Simulation summary

## BaCdSe₂O₆ in R3̄, #148
r²SCAN results
remark: doubtful: two programs disagree under PBEsol
conduction-band effective mass: 2.54 m₀